Relaxed structures from a DFT study of the reaction O-GaEt2* + OH → O-GaEt(OH)* + Et (ligand's substitution by a radical; following O-H* + GaEt3 → O-GaEt2* + C2H6; the grafted Ga is bonded to one O and one OH of the surface) on hydroxylated β-Ga2O3(010), with 5.8 terminal OH and 5.8 bridging OH per nm²

They can include metastable forms and reference structures, such as a clean host or a free molecule. Learned potentials proposed many of the starting structures, and made any amorphous part.

A slab (C2Ga49H37O89), relaxed in r2SCAN+rVV10 with the first 64 atoms held:
177
Lattice="11.595 0 0 -2.9132 11.8541 0 0 0 27.5" pbc="T T F"
H 0.086 2.013 6
H 5.876 2.017 6.003
H 3.481 5.823 6.08
H 9.279 5.826 6.08
H 0.776 6.104 6.14
H 6.575 6.106 6.142
H 3.143 9.469 6.338
H 8.938 9.467 6.337
O 2.661 6.245 6.366
O 8.458 6.245 6.366
O -0.102 5.953 6.536
O 5.697 5.956 6.538
O 2.764 10.25 6.752
O 8.56 10.249 6.75
O -0.211 1.915 6.909
O 5.583 1.913 6.912
H -0.789 7.461 7.334
H 5.008 7.463 7.335
H 4.661 0.448 7.402
H 10.461 0.448 7.402
H -1.98 11.414 7.382
H 3.818 11.414 7.382
H 4.384 3.201 7.571
H 10.173 3.206 7.567
Ga 0.117 4.928 8.009
Ga 5.914 4.929 8.009
Ga 2.827 6.977 7.999
Ga 8.624 6.977 8
O 1.466 0.061 8.066
O 7.262 0.062 8.067
O -1.32 7.886 8.054
O 4.476 7.888 8.054
O 1.3 11.826 8.138
O 7.098 11.827 8.137
O 1.547 3.789 8.156
O 7.344 3.789 8.156
O 4.306 3.982 8.152
O 10.102 3.982 8.155
O 1.374 8.075 8.206
O 7.172 8.075 8.206
Ga 1.709 9.922 8.244
Ga 7.506 9.922 8.244
Ga 1.116 1.959 8.26
Ga 6.912 1.959 8.261
Ga 2.921 4.041 9.534
Ga 8.717 4.042 9.535
Ga 4.236 1.048 9.644
Ga 10.034 1.049 9.644
O 2.686 2.036 9.598
O 8.483 2.036 9.598
O 0.06 5.902 9.586
O 5.857 5.903 9.587
O 2.857 5.961 9.554
O 8.654 5.961 9.554
Ga -0.03 7.827 9.558
Ga 5.768 7.827 9.558
O 0.17 9.834 9.603
O 5.967 9.835 9.604
Ga -1.381 10.825 9.586
Ga 4.416 10.825 9.586
O 2.834 9.941 9.747
O 8.632 9.941 9.747
O 0.026 1.931 9.768
O 5.823 1.93 9.769
O 4.148 3.98 11.05
O 9.953 3.975 11.045
O -1.289 7.88 11.04
O 7.34 3.849 11.125
O 1.543 3.85 11.135
Ga -0.035 4.842 11.077
Ga 5.763 4.84 11.071
Ga 2.909 7.001 11.078
Ga 8.69 7.012 11.063
O 4.511 7.881 11.056
O 1.336 8.012 11.142
O 7.122 8.013 11.135
O 4.276 0.044 11.189
O 10.069 0.05 11.185
Ga 1.33 1.87 11.213
Ga 7.125 1.871 11.219
Ga 1.555 9.989 11.218
Ga 7.336 9.988 11.201
O -1.396 11.815 11.156
O 4.386 11.815 11.155
O 8.57 2.063 12.647
Ga 8.781 4.047 12.553
Ga 2.981 4.056 12.563
O 0.064 5.896 12.587
O 5.845 5.891 12.576
O 2.83 5.975 12.607
O 8.623 5.96 12.572
Ga -0.111 7.807 12.552
Ga 5.666 7.813 12.606
O 5.881 9.814 12.633
Ga 4.353 1.062 12.73
Ga 10.142 1.067 12.726
O 0.165 1.925 12.738
O 5.961 1.93 12.739
O 2.771 2.057 12.659
O 0.097 9.788 12.663
O 8.494 9.95 12.722
Ga -1.481 10.796 12.7
Ga 4.314 10.819 12.714
O 2.709 9.932 12.761
O 4.277 3.991 14.013
O 10.085 4.009 14.002
O -1.39 7.823 14.009
O 7.417 3.9 14.149
Ga 0.073 4.893 14.122
Ga 5.861 4.892 14.1
Ga 8.594 6.97 14.107
O 4.449 7.825 14.1
O 7.04 7.942 14.126
Ga 1.412 1.887 14.218
O 1.633 3.918 14.16
Ga 2.857 6.972 14.161
O 1.272 7.94 14.193
Ga 7.203 9.98 14.195
O 4.26 0.03 14.255
O 10.076 0.058 14.264
Ga 7.211 1.907 14.252
Ga 1.449 9.956 14.251
O -1.43 11.806 14.254
O 4.345 11.849 14.252
Ga 3.167 3.997 15.509
Ga 8.967 4.03 15.497
Ga -0.277 7.831 15.492
O 5.823 9.747 15.532
O 2.746 2.152 15.636
O 8.603 2.184 15.611
O 8.639 5.926 15.629
O 0.04 9.673 15.63
O 8.589 9.789 15.559
O 0.074 2.018 15.676
O 5.822 1.956 15.666
O 0.052 5.948 15.672
O 2.835 5.887 15.693
O 5.878 5.879 15.66
Ga 5.651 7.848 15.663
Ga 4.196 1.038 15.808
Ga 10.036 1.054 15.824
O 2.73 9.935 15.784
Ga -1.439 10.768 15.787
Ga 4.397 10.83 15.803
H 5.75 2.74 16.24
H 5.368 5.391 16.349
H 8.152 9.395 16.339
H -0.469 5.449 16.359
H 3.402 6.402 16.355
H 0.616 1.824 16.457
H 2.189 10.373 16.486
O 4.458 4 16.894
O 10.021 4.33 17.018
O 4.351 7.565 17.008
O 7.225 7.962 17.035
O -1.377 7.718 17.109
H 3.774 8.327 17.128
O 4.338 0.008 17.286
Ga 8.598 6.646 17.33
O 10.28 0.308 17.442
O -1.453 11.57 17.401
O 4.609 11.585 17.425
H 10.283 3.551 17.517
H 6.753 0.246 17.689
H -1.268 8.469 17.704
H -2.378 11.706 17.682
H 0.549 11.733 17.684
H 9.404 0.037 17.77
H 4.135 3.956 17.798
H 6.749 8.174 17.847
H 7.467 3.956 18.315
H 6.239 5.181 18.637
C 7.185 4.766 18.994
C 8.275 5.838 19.07
H 9.212 5.418 19.435
H 7.979 6.629 19.767
H 6.997 4.315 19.972

A slab (C2Ga49H37O89), relaxed in r2SCAN+rVV10 with the first 64 atoms held:
177
Lattice="11.595 0 0 -2.9132 11.8541 0 0 0 27.5" pbc="T T F"
H 0.086 2.013 6
H 5.876 2.017 6.003
H 3.481 5.823 6.08
H 9.279 5.826 6.08
H 0.776 6.104 6.14
H 6.575 6.106 6.142
H 3.143 9.469 6.338
H 8.938 9.467 6.337
O 2.661 6.245 6.366
O 8.458 6.245 6.366
O -0.102 5.953 6.536
O 5.697 5.956 6.538
O 2.764 10.25 6.752
O 8.56 10.249 6.75
O -0.211 1.915 6.909
O 5.583 1.913 6.912
H -0.789 7.461 7.334
H 5.008 7.463 7.335
H 4.661 0.448 7.402
H 10.461 0.448 7.402
H -1.98 11.414 7.382
H 3.818 11.414 7.382
H 4.384 3.201 7.571
H 10.173 3.206 7.567
Ga 0.117 4.928 8.009
Ga 5.914 4.929 8.009
Ga 2.827 6.977 7.999
Ga 8.624 6.977 8
O 1.466 0.061 8.066
O 7.262 0.062 8.067
O -1.32 7.886 8.054
O 4.476 7.888 8.054
O 1.3 11.826 8.138
O 7.098 11.827 8.137
O 1.547 3.789 8.156
O 7.344 3.789 8.156
O 4.306 3.982 8.152
O 10.102 3.982 8.155
O 1.374 8.075 8.206
O 7.172 8.075 8.206
Ga 1.709 9.922 8.244
Ga 7.506 9.922 8.244
Ga 1.116 1.959 8.26
Ga 6.912 1.959 8.261
Ga 2.921 4.041 9.534
Ga 8.717 4.042 9.535
Ga 4.236 1.048 9.644
Ga 10.034 1.049 9.644
O 2.686 2.036 9.598
O 8.483 2.036 9.598
O 0.06 5.902 9.586
O 5.857 5.903 9.587
O 2.857 5.961 9.554
O 8.654 5.961 9.554
Ga -0.03 7.827 9.558
Ga 5.768 7.827 9.558
O 0.17 9.834 9.603
O 5.967 9.835 9.604
Ga -1.381 10.825 9.586
Ga 4.416 10.825 9.586
O 2.834 9.941 9.747
O 8.632 9.941 9.747
O 0.026 1.931 9.768
O 5.823 1.93 9.769
O 9.954 3.974 11.045
O -1.288 7.88 11.04
O 1.544 3.85 11.135
O 7.34 3.848 11.125
O 4.148 3.982 11.051
Ga -0.034 4.842 11.076
Ga 5.764 4.841 11.072
Ga 2.908 7 11.078
Ga 8.69 7.014 11.061
O 4.511 7.88 11.055
O 1.336 8.012 11.143
O 7.123 8.014 11.134
O 4.275 0.043 11.189
O 10.069 0.051 11.186
Ga 1.33 1.87 11.213
Ga 7.124 1.871 11.218
Ga 1.555 9.989 11.218
Ga 7.335 9.989 11.201
O -1.395 11.815 11.156
O 4.386 11.815 11.155
O 8.57 2.063 12.647
Ga 8.781 4.046 12.552
Ga 2.983 4.056 12.565
O 0.063 5.895 12.588
O 5.845 5.893 12.577
O 2.83 5.975 12.608
O 8.625 5.959 12.567
Ga -0.11 7.807 12.553
Ga 5.665 7.815 12.606
O 5.88 9.815 12.632
Ga 4.353 1.06 12.731
Ga 10.143 1.069 12.726
O 0.167 1.926 12.739
O 5.96 1.928 12.739
O 2.772 2.057 12.662
O 0.097 9.789 12.664
O 8.493 9.952 12.721
Ga -1.481 10.797 12.702
Ga 4.313 10.819 12.714
O 2.708 9.932 12.762
O 4.28 3.994 14.015
O 10.087 4.006 14.001
O -1.391 7.823 14.008
O 7.416 3.897 14.147
Ga 0.075 4.892 14.121
Ga 5.864 4.896 14.102
Ga 8.592 6.973 14.098
O 4.447 7.824 14.1
O 7.038 7.946 14.123
Ga 1.414 1.888 14.22
O 1.635 3.919 14.162
Ga 2.855 6.971 14.162
O 1.269 7.938 14.194
Ga 7.203 9.983 14.195
O 4.258 0.028 14.257
O 10.076 0.061 14.265
Ga 7.21 1.907 14.251
Ga 1.446 9.952 14.252
O -1.428 11.807 14.257
O 4.344 11.85 14.252
Ga 3.174 3.999 15.513
Ga 8.968 4.028 15.493
Ga -0.287 7.826 15.496
O 5.82 9.749 15.529
O 2.749 2.156 15.64
O 8.604 2.184 15.611
O 8.635 5.921 15.611
O 0.036 9.667 15.636
O 8.589 9.792 15.556
O 0.074 2.022 15.677
O 5.821 1.955 15.665
O 0.05 5.946 15.673
O 2.837 5.888 15.696
O 5.882 5.883 15.663
Ga 5.65 7.852 15.66
Ga 4.195 1.036 15.809
Ga 10.037 1.055 15.825
O 2.727 9.933 15.783
Ga -1.44 10.768 15.79
Ga 4.394 10.831 15.802
H 5.751 2.737 16.241
H 8.159 9.367 16.326
H 5.369 5.396 16.351
H -0.474 5.451 16.36
H 3.405 6.405 16.357
H 0.615 1.831 16.459
H 2.187 10.369 16.486
O 4.469 4.006 16.899
O 10.004 4.348 17.025
O 4.355 7.566 17.01
O 7.237 7.977 17.019
O -1.397 7.694 17.11
H 3.78 8.329 17.136
O 4.338 0.006 17.288
Ga 8.568 6.619 17.318
O 10.276 0.311 17.444
O -1.454 11.574 17.402
O 4.602 11.58 17.427
H 10.253 3.58 17.547
H 6.739 0.228 17.698
H -1.298 8.445 17.706
H -2.378 11.708 17.683
H 0.549 11.732 17.686
H 9.401 0.039 17.771
H 4.141 3.983 17.802
H 6.77 8.204 17.832
H 7.888 4.769 18.839
C 8.186 5.8 19.045
H 6.159 6.569 19.304
H 9.125 5.735 19.6
C 7.107 6.527 19.846
H 7.395 7.555 20.085
H 6.912 6.026 20.798

A slab (C2Ga49H37O89), relaxed in r2SCAN+rVV10 with the first 64 atoms held:
177
Lattice="11.595 0 0 -2.9132 11.8541 0 0 0 27.5" pbc="T T F"
H 0.086 2.013 6
H 5.876 2.017 6.003
H 3.481 5.823 6.08
H 9.279 5.826 6.08
H 0.776 6.104 6.14
H 6.575 6.106 6.142
H 3.143 9.469 6.338
H 8.938 9.467 6.337
O 2.661 6.245 6.366
O 8.458 6.245 6.366
O -0.102 5.953 6.536
O 5.697 5.956 6.538
O 2.764 10.25 6.752
O 8.56 10.249 6.75
O -0.211 1.915 6.909
O 5.583 1.913 6.912
H -0.789 7.461 7.334
H 5.008 7.463 7.335
H 4.661 0.448 7.402
H 10.461 0.448 7.402
H -1.98 11.414 7.382
H 3.818 11.414 7.382
H 4.384 3.201 7.571
H 10.173 3.206 7.567
Ga 0.117 4.928 8.009
Ga 5.914 4.929 8.009
Ga 2.827 6.977 7.999
Ga 8.624 6.977 8
O 1.466 0.061 8.066
O 7.262 0.062 8.067
O -1.32 7.886 8.054
O 4.476 7.888 8.054
O 1.3 11.826 8.138
O 7.098 11.827 8.137
O 1.547 3.789 8.156
O 7.344 3.789 8.156
O 4.306 3.982 8.152
O 10.102 3.982 8.155
O 1.374 8.075 8.206
O 7.172 8.075 8.206
Ga 1.709 9.922 8.244
Ga 7.506 9.922 8.244
Ga 1.116 1.959 8.26
Ga 6.912 1.959 8.261
Ga 2.921 4.041 9.534
Ga 8.717 4.042 9.535
Ga 4.236 1.048 9.644
Ga 10.034 1.049 9.644
O 2.686 2.036 9.598
O 8.483 2.036 9.598
O 0.06 5.902 9.586
O 5.857 5.903 9.587
O 2.857 5.961 9.554
O 8.654 5.961 9.554
Ga -0.03 7.827 9.558
Ga 5.768 7.827 9.558
O 0.17 9.834 9.603
O 5.967 9.835 9.604
Ga -1.381 10.825 9.586
Ga 4.416 10.825 9.586
O 2.834 9.941 9.747
O 8.632 9.941 9.747
O 0.026 1.931 9.768
O 5.823 1.93 9.769
O 9.952 3.973 11.043
O -1.292 7.883 11.037
O 7.339 3.846 11.124
O 1.542 3.85 11.137
O 4.147 3.98 11.05
Ga -0.036 4.838 11.07
Ga 5.762 4.838 11.07
Ga 2.905 6.999 11.079
Ga 8.689 7.012 11.064
O 4.51 7.876 11.057
O 1.335 8.015 11.139
O 7.123 8.014 11.137
O 4.275 0.046 11.19
O 10.068 0.049 11.188
Ga 1.329 1.869 11.218
Ga 7.126 1.868 11.219
Ga 1.554 9.992 11.215
Ga 7.339 9.989 11.203
O -1.394 11.814 11.159
O 4.389 11.813 11.157
Ga 8.777 4.042 12.548
Ga -0.114 7.817 12.547
Ga 2.981 4.052 12.565
O 0.062 5.906 12.57
O 5.845 5.888 12.575
O 2.825 5.971 12.609
O 8.621 5.956 12.571
Ga 5.667 7.808 12.605
O 5.883 9.803 12.637
Ga 4.347 1.069 12.729
Ga 10.146 1.065 12.733
O 0.17 1.918 12.736
O 5.96 1.93 12.738
O 2.768 2.064 12.665
O 8.572 2.061 12.652
O 0.092 9.795 12.659
O 8.497 9.948 12.727
Ga -1.483 10.808 12.712
Ga 4.317 10.815 12.713
O 2.71 9.93 12.753
O 4.274 3.998 14.013
O 10.088 4.03 13.99
O -1.398 7.815 14.007
O 7.42 3.899 14.145
Ga 0.074 4.921 14.104
Ga 5.863 4.889 14.099
Ga 8.597 6.943 14.118
O 4.45 7.817 14.101
O 7.047 7.925 14.142
O 4.255 0.03 14.249
O 1.616 3.923 14.184
Ga 2.854 6.97 14.161
O 1.27 7.94 14.178
Ga 1.45 9.958 14.239
Ga 7.207 9.969 14.197
O 10.06 0.042 14.261
Ga 1.394 1.894 14.251
Ga 7.2 1.901 14.253
O -1.445 11.816 14.275
O 4.34 11.841 14.254
Ga 3.175 3.996 15.516
Ga 8.986 4.002 15.485
Ga -0.28 7.854 15.484
O 5.827 9.736 15.538
O 0.008 1.977 15.617
O 2.753 2.157 15.633
O 8.572 2.173 15.624
O 0.039 9.685 15.602
O 8.586 9.786 15.573
O 5.808 1.959 15.656
O 2.838 5.886 15.695
O 5.888 5.872 15.663
O 8.677 5.891 15.653
O 0.065 5.98 15.659
Ga 5.65 7.84 15.662
Ga 4.189 1.032 15.806
Ga 10.001 1.018 15.835
O 2.725 9.916 15.771
Ga -1.44 10.778 15.803
Ga 4.391 10.812 15.8
H 5.746 2.737 16.24
H -0.057 2.779 16.166
H 5.378 5.386 16.353
H -0.397 5.478 16.371
H 3.405 6.402 16.357
H 8.109 9.562 16.39
H 2.187 10.36 16.472
O 4.463 4.01 16.905
O 10.298 4.077 16.867
O 4.354 7.561 17.011
O -1.377 7.757 17.111
O 7.197 7.931 17.092
H 3.778 8.324 17.133
Ga 8.606 6.688 17.321
O 1.434 11.849 17.278
O 10.243 0.213 17.419
O 4.559 11.557 17.431
O -1.382 11.329 17.513
H -1.338 8.575 17.625
H 6.667 0.159 17.701
H 10.068 3.658 17.701
H 0.555 11.686 17.663
H 4.127 3.94 17.802
H -2.236 11.721 17.758
H 6.454 11.816 17.759
H 6.675 8.051 17.894
H 7.661 3.818 18.082
H 6.414 4.948 18.586
C 7.397 4.552 18.853
C 8.438 5.67 18.975
H 9.418 5.276 19.252
H 7.286 3.997 19.788
H 8.152 6.362 19.773

A slab (C2Ga49H37O89), relaxed in r2SCAN+rVV10 with the first 64 atoms held:
177
Lattice="11.595 0 0 -2.9132 11.8541 0 0 0 27.5" pbc="T T F"
H 0.086 2.013 6
H 5.876 2.017 6.003
H 3.481 5.823 6.08
H 9.279 5.826 6.08
H 0.776 6.104 6.14
H 6.575 6.106 6.142
H 3.143 9.469 6.338
H 8.938 9.467 6.337
O 2.661 6.245 6.366
O 8.458 6.245 6.366
O -0.102 5.953 6.536
O 5.697 5.956 6.538
O 2.764 10.25 6.752
O 8.56 10.249 6.75
O -0.211 1.915 6.909
O 5.583 1.913 6.912
H -0.789 7.461 7.334
H 5.008 7.463 7.335
H 4.661 0.448 7.402
H 10.461 0.448 7.402
H -1.98 11.414 7.382
H 3.818 11.414 7.382
H 4.384 3.201 7.571
H 10.173 3.206 7.567
Ga 0.117 4.928 8.009
Ga 5.914 4.929 8.009
Ga 2.827 6.977 7.999
Ga 8.624 6.977 8
O 1.466 0.061 8.066
O 7.262 0.062 8.067
O -1.32 7.886 8.054
O 4.476 7.888 8.054
O 1.3 11.826 8.138
O 7.098 11.827 8.137
O 1.547 3.789 8.156
O 7.344 3.789 8.156
O 4.306 3.982 8.152
O 10.102 3.982 8.155
O 1.374 8.075 8.206
O 7.172 8.075 8.206
Ga 1.709 9.922 8.244
Ga 7.506 9.922 8.244
Ga 1.116 1.959 8.26
Ga 6.912 1.959 8.261
Ga 2.921 4.041 9.534
Ga 8.717 4.042 9.535
Ga 4.236 1.048 9.644
Ga 10.034 1.049 9.644
O 2.686 2.036 9.598
O 8.483 2.036 9.598
O 0.06 5.902 9.586
O 5.857 5.903 9.587
O 2.857 5.961 9.554
O 8.654 5.961 9.554
Ga -0.03 7.827 9.558
Ga 5.768 7.827 9.558
O 0.17 9.834 9.603
O 5.967 9.835 9.604
Ga -1.381 10.825 9.586
Ga 4.416 10.825 9.586
O 2.834 9.941 9.747
O 8.632 9.941 9.747
O 0.026 1.931 9.768
O 5.823 1.93 9.769
O 4.151 3.975 11.046
O 9.946 3.982 11.047
O -1.298 7.883 11.039
O 4.504 7.879 11.039
O 1.54 3.845 11.134
O 7.339 3.849 11.131
Ga -0.036 4.838 11.068
Ga 5.762 4.837 11.07
Ga 2.897 7.004 11.07
Ga 8.692 7 11.078
O 1.33 8.017 11.139
O 7.126 8.013 11.139
O 4.275 0.046 11.189
O 10.073 0.048 11.187
Ga 1.328 1.869 11.221
Ga 7.127 1.869 11.222
Ga 1.552 9.993 11.213
Ga 7.347 9.993 11.21
O -1.4 11.814 11.156
O 4.396 11.813 11.158
Ga 2.987 4.035 12.561
Ga 8.777 4.046 12.563
O 0.052 5.912 12.564
O 5.845 5.899 12.573
O 2.81 5.95 12.58
O 8.613 5.964 12.599
Ga -0.137 7.823 12.559
Ga 5.675 7.814 12.562
O 5.888 9.796 12.648
Ga 4.357 1.065 12.731
Ga 10.149 1.062 12.734
O 0.174 1.914 12.745
O 5.971 1.925 12.745
O 2.778 2.059 12.662
O 8.575 2.061 12.656
O 0.089 9.796 12.654
O 2.71 9.944 12.748
O 8.505 9.938 12.741
Ga -1.48 10.813 12.709
Ga 4.324 10.818 12.717
O 4.293 4.016 14.008
O 10.09 4.024 13.985
O -1.423 7.839 14.038
O 4.377 7.833 14.004
Ga 0.084 4.901 14.083
Ga 5.886 4.897 14.1
Ga 2.799 6.938 14.125
O 1.632 3.907 14.169
O 7.435 3.913 14.164
Ga 8.594 6.922 14.172
O 1.255 7.943 14.156
O 7.041 7.931 14.173
Ga 1.452 9.96 14.232
Ga 7.235 9.951 14.223
O 4.268 0.031 14.253
O 10.056 0.026 14.251
Ga 1.402 1.894 14.265
Ga 7.221 1.913 14.261
O -1.426 11.822 14.264
O 4.359 11.84 14.264
Ga 3.202 3.993 15.516
Ga 9.05 4.018 15.535
Ga -0.264 7.83 15.497
Ga 5.474 7.848 15.523
O 2.784 2.162 15.636
O 8.599 2.183 15.631
O 0.095 5.964 15.613
O 5.902 5.953 15.642
O 0.049 9.676 15.589
O 5.817 9.692 15.564
O 0.04 1.939 15.659
O 5.83 1.969 15.652
O 2.838 5.878 15.666
O 8.687 5.905 15.726
O 8.534 9.883 15.719
Ga 4.218 1.031 15.813
Ga 10.012 1.024 15.821
O 2.736 9.907 15.756
Ga -1.407 10.779 15.79
Ga 4.391 10.816 15.808
H -0.069 2.745 16.214
H 5.776 2.745 16.239
H -0.361 5.389 16.297
H 5.416 5.457 16.347
H 3.367 6.411 16.342
H 8.01 10.318 16.438
H 2.2 10.352 16.46
O 10.471 4.007 16.782
O 4.521 4.052 16.875
O 4.338 7.535 16.97
O -1.221 7.707 17.16
H 3.862 8.319 17.262
O 1.507 11.843 17.276
O 7.324 11.806 17.261
Ga 8.666 6.753 17.41
H 6.922 8.664 17.425
O 4.57 11.534 17.445
O -1.245 11.42 17.468
H -1.207 8.539 17.649
H 0.871 0.037 17.743
H 6.675 0.119 17.735
H 10.119 4.259 17.662
H 0.625 11.678 17.657
H 6.453 11.664 17.673
H 4.214 4.016 17.784
C 7.388 8.02 18.172
O 9.017 5.305 18.482
H 6.578 7.441 18.623
H 8.796 9.59 18.767
C 8.072 8.907 19.221
H 8.638 5.362 19.36
H 7.342 9.534 19.738
H 8.598 8.321 19.979
